Calculated properties

Calculations on AcGaN2 (P3121, No. 152) with MPB, on r2SCAN with the gap of HSE06 yield a least pitch of two waveguides at 532 nm of 581 nm. With MPB, on r2SCAN with the gap of HSE06, we obtain for PbTa2O6 (C2/c) a least pitch of two waveguides at 532 nm of 685 nm. With MPB, on r2SCAN with the gap of HSE06, we obtain for Pb4Zr3TiO12 (R3c, No. 161) a least pitch of two waveguides at 532 nm of 649 nm. With MPB, on r2SCAN with the gap of G0W0 from r2SCAN, we obtain for Pb4Hf3TiO12 (Pm, No. 6) (gap: G0W0, wavelength: 532, height: 106) a least pitch of two waveguides at 532 nm of 689 nm. With MPB, on r2SCAN with the gap of HSE06, we obtain for LiCaMgAsTe (P3m1, No. 156) a least pitch of two waveguides at 532 nm of 481 nm. Calculations on HgTa2O6 (Pbcn, No. 60) with MPB, on r2SCAN with the gap of HSE06 yield a least pitch of two waveguides at 532 nm of 778 nm. With MPB, on r2SCAN with the gap of HSE06, we obtain for Ba2Pb2Ti3O10 (Fmm2, No. 42) a least pitch of two waveguides at 532 nm of 641 nm.